Simulation summary

With CCSD(T)//ωB97X-D3(BJ), we obtain for the gas-phase reaction HN(CH3)2 + cyclo[NHSiH2NHSiH2] → CH3N(CH3)SiH2NHSiH2NH2 (second reactant: a molecular model of a silazane ring of two Si; surface modeled: silicon nitride) (remark: not checked against measurements; a structure keeps a stray imaginary mode) an activation enthalpy at 298 K (from separated reactants, singlet path) of 31.9 kJ/mol.
With PBE0-D3(BJ), we obtain for the gas-phase reaction Cr(acac)3 + NH3 → Cr(NH2)(acac)2 + Hacac (acac: acetylacetonato) (remark: not checked against measurements; the saddle lies below the separated products; the barrier from the reactants' complex may be much higher) an activation enthalpy at 298 K (one step, from separated reactants) of 127.2 kJ/mol and an activation entropy at 298 K and 1 bar (one step, from separated reactants) of -133 J/(mol K).
Calculations on gas-phase silyl group transfer between Ga(CH<sub>3</sub>)<sub>3</sub> and SiHCl<sub>3</sub> producing Ga(SiCl<sub>3</sub>)(CH<sub>3</sub>)<sub>2</sub> and CH<sub>4</sub> with PBE0-D3(BJ)//ωB97X-D3(BJ) (remark: not checked against measurements) yield an activation enthalpy at 298 K (from separated reactants, singlet path) of 106.2 kJ/mol.
Calculations on the gas-phase reaction MoCpEt(CO)3 + H2 → MoCpH(CO)3 + C2H6 with r2SCAN-D4//PBE0-D3(BJ) (remark: not checked against measurements; oxidative addition wasn't searched) yield an activation enthalpy at 298 K (one step, from separated reactants) of 178.0 kJ/mol.
Calculations on the gas-phase reaction Sc(Me-amd)Cp2 → Sc(CH3NC(CH2)NCH3)Cp + CpH (Me-amd: N,N'-dimethylacetamidinate) with rev-vdW-DF2//PBE0-D3(BJ) (remark: the same calculation in ωB97M-V missed its lab check on main-group barriers; the saddle lies below the separated products) yield an activation enthalpy at 298 K (one step) of 190.4 kJ/mol.
Calculations on the gas-phase ligand exchange MoH2Cp2 + AlH3 → MoH3Cp + AlH2Cp with PBE0-D3(BJ)//ωB97X-D3(BJ) (remark: not checked against measurements; the saddle lies below the separated products) yield an activation enthalpy at 298 K (from separated reactants, triplet path) of 64.3 kJ/mol.
Calculations on the gas-phase ligand exchange SiF4 + AlCl3 → SiClF3 + AlCl2F with PW6B95-D3(BJ)//ωB97X-D3(BJ) (remark: not checked against measurements; the saddle lies below the separated products) yield an activation enthalpy at 298 K (from separated reactants, singlet path) of 17.7 kJ/mol.
With ωB97M-V//ωB97X-D3(BJ), we obtain for the reaction of HfCl<sub>4</sub> with H<sub>2</sub>O<sub>2</sub> to form Hf(OOH)Cl<sub>3</sub> and HCl in the gas phase (remark: this method missed its lab check on activation energies; the saddle lies below the separated products) an activation enthalpy at 298 K (from separated reactants, singlet path) of -5.9 kJ/mol.
With ωB97M(2)//PBE0-D3(BJ), we obtain for the gas-phase reaction B(OtBu)3 + H2S → B(OtBu)2(SH) + tBuOH (remark: not checked against measurements; the barrier from the reactants' complex may be much higher) an activation enthalpy at 298 K (one step, from separated reactants) of 121.7 kJ/mol.
Calculations on the gas-phase reaction V(OEt)4 → VH(OEt)3 + MeCHO with r2SCAN-D4//PBE0-D3(BJ) (remark: not checked against measurements; the saddle lies below the separated products) yield an activation enthalpy at 298 K (one step) of 193.5 kJ/mol.
Calculations on the gas-phase addition MoO2F2 + HCl → MoO(OH)ClF2 with CCSD(T)//ωB97X-D3(BJ) (remark: not checked against measurements; part of the path wasn't followed, so the barrier may be higher; its basis overbinds saddles with such heavy atoms, so the barrier is probably too low) yield an activation enthalpy at 298 K (from separated reactants, singlet path) of 58.8 kJ/mol.
With ωB97M-V//PBE0-D3(BJ), we obtain for the gas-phase reaction TiCp(NMe2)3 + SiH4 → TiCpH(NMe2)2 + SiH3(NMe2) (remark: not checked against measurements; a lower saddle may have been missed) an activation enthalpy at 298 K (one step, from separated reactants) of 81.9 kJ/mol, a Gibbs energy of activation at 298 K and 1 bar (one step, from separated reactants) of 136 kJ/mol, a Gibbs energy of activation at 500 K and 1 bar (one step, from separated reactants) of 172 kJ/mol and a Gibbs energy of activation at 700 K and 1 bar (one step, from separated reactants) of 208 kJ/mol.
With PW6B95-D3(BJ)//ωB97X-D3(BJ), we obtain for the gas-phase protolysis Ni(CH2CHCH2)2 + HCl → Ni(CH2CHCH2)Cl + CH3CHCH2 (remark: the same calculation in ωB97M-V missed its lab check on activation energies) an activation enthalpy at 298 K (from separated reactants, singlet path) of 38.5 kJ/mol.
Calculations on the gas-phase reaction BH2N(CH3)2 → BN(CH3)2 + H2 with r2SCAN+rVV10//PBE0-D3(BJ) (remark: the same calculation in ωB97M-V missed its lab check on main-group barriers) yield an activation enthalpy at 298 K (one step) of 367.1 kJ/mol.
With PBE0-D3(BJ)//ωB97X-D3(BJ) (ωB97X-V for some structures), we obtain for the gas-phase ligand exchange MoCl5 + SiH2Cl2 → MoHCl4 + SiHCl3 (remark: not checked against measurements) an activation enthalpy at 298 K (from separated reactants, doublet path) of 33.9 kJ/mol.
Calculations on the gas-phase abstraction Ru(C6H6)(chd) + H → Ru(cyclo[CH2CHCHCHCHCH])(C6H6) + H2 (chd: 1,3-cyclohexadiene) with PW6B95-D3(BJ)//ωB97X-D3(BJ) (remark: the same calculation in ωB97M-V missed its lab check on activation energies) yield an activation enthalpy at 298 K (from separated reactants, doublet path) of 3.4 kJ/mol.
With PBE0-D3(BJ), we obtain for the gas-phase reaction MoCp(allyl)(CO)2 + NH3 → Mo(allyl)(NH2)(CO)2 + CpH (remark: not checked against measurements; the saddle lies below the separated products; the barrier from the reactants' complex may be much higher) an activation enthalpy at 298 K (one step, from separated reactants) of 192.8 kJ/mol and an activation entropy at 298 K and 1 bar (one step, from separated reactants) of -150 J/(mol K).
With PW6B95-D3(BJ)//ωB97X-D3(BJ), we obtain for gas-phase protolytic ligand exchange between WCl5 and (CH3)2NNH2 forming W(CH3N(CH3)NH)Cl4 and HCl (remark: the same calculation in ωB97M-V missed its lab check on activation energies; strong spin-orbit coupling is left out) an activation enthalpy at 298 K (from separated reactants, doublet path) of -34.3 kJ/mol.
Calculations on the gas-phase reaction Hf(OiPr)4 + NH3 → Hf(NH2)(OiPr)3 + iPrOH with ωB97M(2)//PBE0-D3(BJ) (remark: not checked against measurements; the saddle lies below the separated products; the barrier from the reactants' complex may be much higher) yield an activation enthalpy at 298 K (one step, from separated reactants) of 37.6 kJ/mol.
With PBE0-D3(BJ), we obtain for the gas-phase reaction AsH2(NEt2) → AsH3 + EtN=CHMe (remark: not checked against measurements) an activation enthalpy at 298 K (one step) of 310.9 kJ/mol and an activation entropy at 298 K and 1 bar (one step) of -11 J/(mol K).
Calculations on the gas-phase silylation SiCl(CH3)3 + SiH4 → CH3Si(CH3)2SiH3 + HCl with r2SCAN-D4//ωB97X-D3(BJ) (remark: not checked against measurements) yield an activation enthalpy at 298 K (from separated reactants, singlet path) of 227.3 kJ/mol.
With PBE0-D3(BJ), we obtain for the gas-phase reaction Ni(CH2CHCH2)2 → Ni + CH2CHCH2CH2CHCH2 (remark: the same calculation in ωB97M-V missed its lab check on main-group barriers; the saddle lies below the separated products; the products need a change of spin) an activation enthalpy at 298 K (one step) of 132.0 kJ/mol and an activation entropy at 298 K and 1 bar (one step) of -9 J/(mol K).
Calculations on the gas-phase reaction HfCl4 + B(OH)(OSiH3)2 → Hf(OB(OSiH3)2)Cl3 + HCl (second reactant: a molecular model of boron's hydroxyl; surface modeled: silica) with ωB97M-V//ωB97X-D3(BJ) (remark: not checked against measurements; the saddle lies below the separated products; another of the model's groups binds in the highest saddle, which may lie too low) yield an activation enthalpy at 298 K (from separated reactants, singlet path) of -3.8 kJ/mol.
With ωB97M(2)//ωB97M-V, we obtain for the gas-phase reaction B(iBu)3 → BH(iBu)2 + Me2C=CH2 (remark: the same calculation in ωB97M-V missed its lab check) an activation enthalpy at 298 K (one step) of 115.8 kJ/mol.